Computed values

LDA run on γ-germanium(IV) nitride (Fd-3m), Al_Ge (4-fold site), 1 in 12 finished: lattice constant a = 8.184 Å, mean distance from the doped site to its 4 nearest neighbours = 1.897 Å, change in volume per atom = 0.317 %
GGA-PBEsol run on Zr2Ti2Mg3Cd (I4mm), Ta substituting for Zr (site 2 of 2), 10% Ta finished: lattice constant a = 4.152 Å, lattice constant c = 18.62 Å, mean distance from the doped site to its 12 nearest neighbours = 3.024 Å, change in volume per atom = -0.791 %
GGA-PBEsol run on ordered Hf0.2Zr0.8N (C2/m), C_N (site 1 of 3), 1 in 15 finished: lattice constant a = 5.567 Å, lattice constant b = 3.216 Å, lattice constant c = 13.29 Å, mean distance from the doped site to its 6 nearest neighbours = 2.270 Å, change in volume per atom = 0.544 %
GGA-PBE run on rhombohedral BiFeO3 (R3c), Cd substituting for Bi, 1 in 6 finished: lattice constant a = 5.567 Å, lattice constant c = 13.89 Å, mean distance from the doped site to its 6 nearest neighbours = 2.390 Å, change in volume per atom = -3.035 %
GGA-PBEsol run on Nb2CN (R-3m) finished: lattice constant a = 3.126 Å, lattice constant c = 15.35 Å
GGA-PBE run on C15 TaCo2, Zn_Co, 1 in 16 finished: lattice constant a = 6.741 Å, mean distance from the doped site to its 6 nearest neighbours = 2.408 Å, change in volume per atom = 0.936 %
PBE+D3(BJ) run on BiGaTa2Se8 (P2) finished: lattice constant a = 5.866 Å, lattice constant b = 7.900 Å, lattice constant c = 6.346 Å, density = 7.186 g/cm³, mean distance to the nearest neighbour = 2.548 Å, β of the conventional cell = 91.49 °
LDA run on ordered Sn0.2Si0.8C (Cm), B_C (site 5 of 5), 1 in 15 finished: lattice constant a = 10.52 Å, lattice constant b = 3.155 Å, lattice constant c = 7.761 Å, mean distance from the doped site to its 3 nearest neighbours = 1.933 Å, change in volume per atom = 1.292 %
GGA-PBE run on ordered Ga0.75Al0.25As (Pm), Zn_Ga (site 2 of 3), 16.7% Zn finished: lattice constant a = 6.693 Å, lattice constant b = 4.038 Å, lattice constant c = 7.026 Å, mean distance from the doped site to its 4 nearest neighbours = 2.464 Å, change in volume per atom = -0.579 %
PBE+D3(BJ) run on hafnium zirconium tin sulfide HfZrSnS6 (P3m1), Bi_Zr, 1 in 4 finished: lattice constant a = 3.661 Å, lattice constant c = 17.25 Å, mean distance from the doped site to its 6 nearest neighbours = 2.688 Å, change in volume per atom = 1.330 %
GGA-PBE run on intermetallic Ti2AgLi (P4mm), Hf_Ti (next to 4 Li and 8 Ti), 6.25% Hf finished: lattice constant a = 2.913 Å, lattice constant c = 8.291 Å, mean distance from the doped site to its 12 nearest neighbours = 2.991 Å, change in volume per atom = 0.969 %
r²SCAN run on vanadium tantalum carbide VTaC2 (R-3m) finished: lattice constant a = 3.067 Å, lattice constant c = 14.84 Å